Relaxed structures from a DFT study of HI adsorbed on Ru(0001) precovered with 1.3 dmpd per nm²

They can include metastable forms and reference structures, such as a clean host or a free molecule. Learned potentials proposed many of the starting structures, and made any amorphous part.

A slab (C14H23IRu100), relaxed in rev-vdW-DF2 with the first 50 atoms held:
138
Lattice="13.5531 0 0 -6.7765 11.7373 0 0 0 25" pbc="T T F"
Ru 0 1.565 6
Ru 2.711 1.565 6
Ru 5.421 1.565 6
Ru 8.132 1.565 6
Ru 10.842 1.565 6
Ru -1.355 3.912 6
Ru 1.355 3.912 6
Ru 4.066 3.912 6
Ru 6.777 3.912 6
Ru 9.487 3.912 6
Ru -2.711 6.26 6
Ru 0 6.26 6
Ru 2.711 6.26 6
Ru 5.421 6.26 6
Ru 8.132 6.26 6
Ru -4.066 8.607 6
Ru -1.355 8.607 6
Ru 1.355 8.607 6
Ru 4.066 8.607 6
Ru 6.776 8.607 6
Ru -5.421 10.955 6
Ru -2.711 10.955 6
Ru 0 10.955 6
Ru 2.711 10.955 6
Ru 5.421 10.955 6
Ru 1.355 0.782 8.138
Ru 4.066 0.782 8.138
Ru 6.777 0.782 8.138
Ru 9.487 0.782 8.138
Ru 12.198 0.782 8.138
Ru 0 3.13 8.138
Ru 2.711 3.13 8.138
Ru 5.421 3.13 8.138
Ru 8.132 3.13 8.138
Ru 10.843 3.13 8.138
Ru -1.355 5.477 8.138
Ru 1.355 5.477 8.138
Ru 4.066 5.477 8.138
Ru 6.777 5.477 8.138
Ru 9.487 5.477 8.138
Ru -2.711 7.825 8.138
Ru 0 7.825 8.138
Ru 2.711 7.825 8.138
Ru 5.421 7.825 8.138
Ru 8.132 7.825 8.138
Ru -4.066 10.172 8.138
Ru -1.355 10.172 8.138
Ru 1.355 10.172 8.138
Ru 4.066 10.172 8.138
Ru 6.777 10.172 8.138
Ru -0.001 1.562 10.271
Ru 2.71 1.555 10.284
Ru 5.423 1.559 10.289
Ru 8.127 1.559 10.287
Ru 10.837 1.569 10.275
Ru -1.36 3.92 10.265
Ru 1.354 3.905 10.264
Ru 4.064 3.91 10.272
Ru 6.767 3.909 10.263
Ru 9.49 3.91 10.271
Ru -2.706 6.26 10.288
Ru -0.001 6.261 10.273
Ru 2.706 6.269 10.264
Ru 5.414 6.263 10.274
Ru 8.135 6.261 10.284
Ru -4.064 8.607 10.27
Ru -1.351 8.608 10.28
Ru 1.358 8.611 10.269
Ru 4.069 8.603 10.251
Ru 6.78 8.607 10.287
Ru -5.417 10.947 10.273
Ru -2.711 10.959 10.258
Ru 0.004 10.958 10.281
Ru 2.71 10.956 10.275
Ru 5.423 10.953 10.268
Ru 6.771 0.78 12.342
Ru 9.495 0.801 12.329
Ru 12.163 0.79 12.34
Ru -0.035 3.146 12.327
Ru 2.713 3.122 12.336
Ru 5.434 3.099 12.331
Ru 10.897 3.108 12.339
Ru 1.32 5.447 12.348
Ru -1.33 5.484 12.331
Ru 6.762 5.492 12.315
Ru -0.012 7.794 12.323
Ru 5.465 7.823 12.343
Ru 8.094 7.795 12.331
Ru 6.748 10.152 12.348
Ru 1.325 0.801 12.427
Ru 4.096 0.812 12.355
Ru 8.116 3.111 12.373
Ru 4.063 5.447 12.406
Ru 9.495 5.487 12.367
Ru -2.671 7.812 12.359
Ru 2.672 7.848 12.432
Ru -4.063 10.117 12.447
Ru -1.326 10.153 12.359
Ru 1.353 10.211 12.36
Ru 4.038 10.198 12.358
C -2.686 9.44 14.133
C 2.789 9.415 14.131
C 2.78 4.904 14.158
C -6.598 11.685 14.151
H 1.748 5.356 14.305
H 6.834 10.56 14.286
C 3.856 7.182 14.353
H 3.793 9.908 14.361
H -1.759 10.057 14.373
C -4.089 11.469 14.372
H 3.625 0.324 14.528
C 3.925 5.732 14.527
H 4.841 7.699 14.492
H -2.532 8.408 14.529
H 12.846 0.445 14.597
C 1.463 0.513 14.554
H 2.783 3.894 14.602
C 2.686 8.011 14.558
C -3.958 10.038 14.566
H 1.987 10.06 14.556
I 9.164 4.124 14.692
H 5.161 4.097 15.229
H 0.605 8.051 15.152
H 8.622 8.199 15.155
H 0.72 2.418 15.283
H 5.951 5.695 15.268
C 4.993 5.168 15.425
C 1.481 1.66 15.531
H 2.471 2.14 15.55
C 1.575 7.679 15.525
C -4.801 9.232 15.523
H 7.995 4.959 15.701
H 1.473 6.608 15.728
H 7.758 9.659 15.698
H 4.712 5.291 16.488
H 1.781 8.181 16.488
H -4.285 9.181 16.499
H 1.278 1.288 16.552

A slab (C14H23IRu100), relaxed in rev-vdW-DF2 with the first 50 atoms held:
138
Lattice="13.5531 0 0 -6.7765 11.7373 0 0 0 25" pbc="T T F"
Ru 0 1.565 6
Ru 2.711 1.565 6
Ru 5.421 1.565 6
Ru 8.132 1.565 6
Ru 10.842 1.565 6
Ru -1.355 3.912 6
Ru 1.355 3.912 6
Ru 4.066 3.912 6
Ru 6.777 3.912 6
Ru 9.487 3.912 6
Ru -2.711 6.26 6
Ru 0 6.26 6
Ru 2.711 6.26 6
Ru 5.421 6.26 6
Ru 8.132 6.26 6
Ru -4.066 8.607 6
Ru -1.355 8.607 6
Ru 1.355 8.607 6
Ru 4.066 8.607 6
Ru 6.776 8.607 6
Ru -5.421 10.955 6
Ru -2.711 10.955 6
Ru 0 10.955 6
Ru 2.711 10.955 6
Ru 5.421 10.955 6
Ru 1.355 0.782 8.138
Ru 4.066 0.782 8.138
Ru 6.777 0.782 8.138
Ru 9.487 0.782 8.138
Ru 12.198 0.782 8.138
Ru 0 3.13 8.138
Ru 2.711 3.13 8.138
Ru 5.421 3.13 8.138
Ru 8.132 3.13 8.138
Ru 10.843 3.13 8.138
Ru -1.355 5.477 8.138
Ru 1.355 5.477 8.138
Ru 4.066 5.477 8.138
Ru 6.777 5.477 8.138
Ru 9.487 5.477 8.138
Ru -2.711 7.825 8.138
Ru 0 7.825 8.138
Ru 2.711 7.825 8.138
Ru 5.421 7.825 8.138
Ru 8.132 7.825 8.138
Ru -4.066 10.172 8.138
Ru -1.355 10.172 8.138
Ru 1.355 10.172 8.138
Ru 4.066 10.172 8.138
Ru 6.777 10.172 8.138
Ru 10.84 1.568 10.249
Ru -5.414 10.96 10.23
Ru -0.009 1.558 10.274
Ru 2.718 1.572 10.276
Ru 5.426 1.563 10.276
Ru 8.129 1.566 10.269
Ru -1.365 3.915 10.278
Ru 1.348 3.91 10.278
Ru 4.067 3.904 10.267
Ru 6.775 3.921 10.253
Ru 9.492 3.918 10.277
Ru -2.713 6.261 10.274
Ru -0.006 6.259 10.29
Ru 2.708 6.268 10.264
Ru 5.423 6.251 10.282
Ru 8.132 6.256 10.293
Ru -4.069 8.607 10.277
Ru -1.359 8.607 10.269
Ru 1.359 8.602 10.276
Ru 4.058 8.601 10.262
Ru 6.775 8.614 10.273
Ru -2.709 10.951 10.285
Ru -0.004 10.953 10.27
Ru 2.716 10.961 10.288
Ru 5.436 10.951 10.267
Ru 1.374 0.8 12.341
Ru 4.067 0.756 12.325
Ru 9.48 0.784 12.349
Ru -0.003 3.149 12.323
Ru 2.667 3.123 12.345
Ru 8.127 3.134 12.342
Ru -1.364 5.465 12.337
Ru 1.325 5.465 12.342
Ru 9.502 5.487 12.343
Ru -2.728 7.815 12.336
Ru 2.757 7.844 12.339
Ru 5.41 7.827 12.324
Ru 8.127 7.794 12.332
Ru 4.071 10.13 12.338
Ru -1.412 10.195 12.321
Ru 6.797 0.769 12.352
Ru 5.422 3.073 12.442
Ru 10.834 3.172 12.36
Ru 4.034 5.497 12.421
Ru 6.802 5.518 12.354
Ru -0.013 7.81 12.363
Ru 6.787 10.146 12.426
Ru -4.039 10.153 12.355
Ru 1.371 10.183 12.354
Ru 12.187 0.82 12.473
C 10.812 1.549 14.106
C 6.812 2.398 14.127
C -5.609 11.03 14.118
C 2.889 4.629 14.156
H 1.304 0.422 14.259
H 9.874 0.935 14.339
H 2.767 3.504 14.29
H 7.735 3.031 14.353
C 5.402 4.419 14.358
C 5.435 11.272 14.376
H 6.978 1.372 14.532
H 10.649 2.598 14.47
H 6.337 5.018 14.51
C 4.176 5.196 14.546
C 6.659 10.479 14.545
H 4.503 10.671 14.527
C 12.071 0.963 14.584
C 5.541 2.993 14.563
H 2.006 5.122 14.608
H -4.722 10.527 14.558
I 0.792 8.925 14.691
H 4.558 1.158 15.153
H -0.535 2.814 15.174
H 3.43 7.085 15.302
H 7.429 8.606 15.316
C -0.638 1.775 15.532
C 4.701 2.188 15.524
C 4.22 6.347 15.513
H 5.192 6.855 15.456
H 5.662 8.814 15.461
C 6.629 9.334 15.52
H -0.59 9.671 15.455
H 0.366 1.36 15.68
H 3.715 2.626 15.714
H 12.42 1.806 16.52
H 5.227 2.127 16.495
H 4.089 5.979 16.549
H 6.748 9.708 16.555

A slab (C14H23IRu100), relaxed in rev-vdW-DF2 with the first 50 atoms held:
138
Lattice="13.5531 0 0 -6.7765 11.7373 0 0 0 25" pbc="T T F"
Ru 0 1.565 6
Ru 2.711 1.565 6
Ru 5.421 1.565 6
Ru 8.132 1.565 6
Ru 10.842 1.565 6
Ru -1.355 3.912 6
Ru 1.355 3.912 6
Ru 4.066 3.912 6
Ru 6.777 3.912 6
Ru 9.487 3.912 6
Ru -2.711 6.26 6
Ru 0 6.26 6
Ru 2.711 6.26 6
Ru 5.421 6.26 6
Ru 8.132 6.26 6
Ru -4.066 8.607 6
Ru -1.355 8.607 6
Ru 1.355 8.607 6
Ru 4.066 8.607 6
Ru 6.776 8.607 6
Ru -5.421 10.955 6
Ru -2.711 10.955 6
Ru 0 10.955 6
Ru 2.711 10.955 6
Ru 5.421 10.955 6
Ru 1.355 0.782 8.138
Ru 4.066 0.782 8.138
Ru 6.777 0.782 8.138
Ru 9.487 0.782 8.138
Ru 12.198 0.782 8.138
Ru 0 3.13 8.138
Ru 2.711 3.13 8.138
Ru 5.421 3.13 8.138
Ru 8.132 3.13 8.138
Ru 10.843 3.13 8.138
Ru -1.355 5.477 8.138
Ru 1.355 5.477 8.138
Ru 4.066 5.477 8.138
Ru 6.777 5.477 8.138
Ru 9.487 5.477 8.138
Ru -2.711 7.825 8.138
Ru 0 7.825 8.138
Ru 2.711 7.825 8.138
Ru 5.421 7.825 8.138
Ru 8.132 7.825 8.138
Ru -4.066 10.172 8.138
Ru -1.355 10.172 8.138
Ru 1.355 10.172 8.138
Ru 4.066 10.172 8.138
Ru 6.777 10.172 8.138
Ru -0.001 1.564 10.276
Ru 2.719 1.566 10.274
Ru 5.422 1.564 10.262
Ru 8.133 1.564 10.251
Ru 10.844 1.568 10.275
Ru -1.357 3.907 10.262
Ru 1.353 3.909 10.271
Ru 4.054 3.913 10.252
Ru 6.776 3.912 10.265
Ru 9.497 3.911 10.257
Ru -2.711 6.254 10.283
Ru -0.008 6.267 10.269
Ru 2.701 6.263 10.282
Ru 5.418 6.254 10.271
Ru 8.13 6.26 10.283
Ru -4.071 8.608 10.285
Ru -1.351 8.618 10.272
Ru 1.359 8.606 10.261
Ru 4.059 8.605 10.294
Ru 6.775 8.605 10.268
Ru 2.708 10.948 10.277
Ru -5.412 10.954 10.27
Ru -2.711 10.957 10.285
Ru 0.003 10.955 10.291
Ru 5.423 10.956 10.28
Ru 1.38 0.786 12.333
Ru 4.05 0.77 12.332
Ru 6.778 0.802 12.336
Ru 9.536 0.779 12.338
Ru 12.247 0.801 12.326
Ru 0.002 3.091 12.346
Ru 2.71 3.091 12.325
Ru -1.388 5.436 12.343
Ru 4.052 5.47 12.315
Ru 6.762 5.483 12.342
Ru 9.506 5.487 12.342
Ru -2.741 7.838 12.343
Ru 2.715 7.801 12.347
Ru 5.409 7.812 12.348
Ru -4.054 10.187 12.337
Ru 4.06 10.171 12.344
Ru 6.802 10.181 12.349
Ru 5.397 3.149 12.433
Ru 8.141 3.144 12.371
Ru 10.812 3.063 12.395
Ru 1.351 5.439 12.418
Ru -0.044 7.843 12.437
Ru 8.142 7.815 12.353
Ru -1.359 10.208 12.368
Ru 1.336 10.196 12.357
H 9.476 7.052 13.452
C 0.033 4.888 14.148
C 0.049 9.414 14.144
C 9.757 2.169 14.208
C 5.716 4.416 14.222
H 9.569 1.048 14.34
C 7.254 2.39 14.305
H 6.616 5.109 14.289
H -1.006 5.338 14.28
H 7.225 1.266 14.41
C 1.101 7.179 14.356
H 1.052 9.898 14.382
C 5.94 3.014 14.533
C 8.558 2.981 14.516
C 1.163 5.726 14.54
H 2.085 7.692 14.514
H 0.028 3.876 14.603
C -0.068 8.009 14.561
I 5.447 9.374 14.593
H -0.756 10.061 14.561
H 4.868 4.892 14.73
H 10.636 2.378 14.842
H 9.616 4.772 15.12
H -2.139 8.098 15.184
H 5.021 1.213 15.302
H 2.387 4.12 15.308
H 3.967 2.638 15.358
C 5.005 2.3 15.48
C 8.791 4.13 15.471
C 2.176 5.18 15.51
H 3.118 5.748 15.455
C -1.179 7.675 15.526
H 7.913 4.762 15.635
H -1.316 6.6 15.684
H 5.313 2.481 16.527
H 9.087 3.71 16.452
H 1.796 5.265 16.545
H -0.943 8.126 16.508

A slab (C14H23IRu100), relaxed in rev-vdW-DF2 with the first 50 atoms held:
138
Lattice="13.5531 0 0 -6.7765 11.7373 0 0 0 25" pbc="T T F"
Ru 0 1.565 6
Ru 2.711 1.565 6
Ru 5.421 1.565 6
Ru 8.132 1.565 6
Ru 10.842 1.565 6
Ru -1.355 3.912 6
Ru 1.355 3.912 6
Ru 4.066 3.912 6
Ru 6.777 3.912 6
Ru 9.487 3.912 6
Ru -2.711 6.26 6
Ru 0 6.26 6
Ru 2.711 6.26 6
Ru 5.421 6.26 6
Ru 8.132 6.26 6
Ru -4.066 8.607 6
Ru -1.355 8.607 6
Ru 1.355 8.607 6
Ru 4.066 8.607 6
Ru 6.776 8.607 6
Ru -5.421 10.955 6
Ru -2.711 10.955 6
Ru 0 10.955 6
Ru 2.711 10.955 6
Ru 5.421 10.955 6
Ru 1.355 0.782 8.138
Ru 4.066 0.782 8.138
Ru 6.777 0.782 8.138
Ru 9.487 0.782 8.138
Ru 12.198 0.782 8.138
Ru 0 3.13 8.138
Ru 2.711 3.13 8.138
Ru 5.421 3.13 8.138
Ru 8.132 3.13 8.138
Ru 10.843 3.13 8.138
Ru -1.355 5.477 8.138
Ru 1.355 5.477 8.138
Ru 4.066 5.477 8.138
Ru 6.777 5.477 8.138
Ru 9.487 5.477 8.138
Ru -2.711 7.825 8.138
Ru 0 7.825 8.138
Ru 2.711 7.825 8.138
Ru 5.421 7.825 8.138
Ru 8.132 7.825 8.138
Ru -4.066 10.172 8.138
Ru -1.355 10.172 8.138
Ru 1.355 10.172 8.138
Ru 4.066 10.172 8.138
Ru 6.777 10.172 8.138
Ru -2.702 10.958 10.237
Ru -0.001 1.553 10.277
Ru 2.708 1.559 10.298
Ru 5.429 1.57 10.28
Ru 8.127 1.56 10.283
Ru 10.834 1.567 10.251
Ru -1.366 3.916 10.258
Ru 1.355 3.912 10.275
Ru 4.065 3.909 10.272
Ru 6.763 3.911 10.265
Ru 9.49 3.913 10.271
Ru -2.705 6.264 10.283
Ru 0.003 6.263 10.278
Ru 2.704 6.272 10.265
Ru 5.412 6.267 10.278
Ru 8.138 6.256 10.285
Ru -4.07 8.608 10.261
Ru -1.357 8.611 10.279
Ru 1.36 8.608 10.272
Ru 4.069 8.599 10.257
Ru 6.775 8.596 10.287
Ru -5.411 10.943 10.254
Ru -0.001 10.956 10.286
Ru 2.712 10.962 10.27
Ru 5.428 10.957 10.281
Ru 6.793 0.779 12.338
Ru 9.482 0.797 12.325
Ru -0.035 3.148 12.319
Ru 2.712 3.125 12.338
Ru 5.438 3.101 12.331
Ru 10.879 3.119 12.319
Ru -1.334 5.489 12.333
Ru 6.761 5.491 12.316
Ru -2.698 7.814 12.329
Ru -0.05 7.824 12.331
Ru 5.47 7.818 12.349
Ru 8.123 7.797 12.328
Ru -1.339 10.155 12.337
Ru 4.051 10.203 12.347
Ru 1.307 0.81 12.419
Ru 4.085 0.792 12.366
Ru 12.185 0.812 12.386
Ru 8.114 3.115 12.371
Ru 1.32 5.447 12.355
Ru 4.065 5.445 12.408
Ru 9.507 5.493 12.374
Ru 2.668 7.856 12.446
Ru -4.036 10.138 12.422
Ru 6.769 10.146 12.352
Ru 1.347 10.205 12.357
C 2.784 9.383 14.129
C 2.785 4.881 14.162
C -3.108 11.086 14.207
C -5.66 11.186 14.206
H 3.747 0.483 14.306
H 1.754 5.332 14.314
H 3.789 9.879 14.347
H 7.015 10.437 14.272
C 3.859 7.16 14.362
C 12.739 0.979 14.471
C 3.929 5.709 14.531
H 4.843 7.677 14.505
H 1.976 10.03 14.54
C -4.395 10.483 14.506
C 0.663 0.777 14.558
H 2.791 3.867 14.605
C 2.687 7.985 14.572
I 9.156 4.129 14.697
H -2.242 10.615 14.698
H 12.159 0.168 14.95
H 12.428 1.946 14.89
H 5.177 4.072 15.208
H 0.61 8.037 15.177
H 8.229 8.67 15.24
H 5.956 5.675 15.274
C 5.002 5.14 15.421
H -3.551 8.699 15.4
H 2.498 1.579 15.465
H 1.088 2.671 15.493
C 1.579 7.653 15.54
C -4.459 9.317 15.465
C 1.405 1.62 15.57
H 7.987 4.929 15.732
H 1.47 6.58 15.733
H 4.719 5.242 16.486
H 1.796 8.142 16.508
H -4.566 9.681 16.505
H 1.147 1.274 16.589
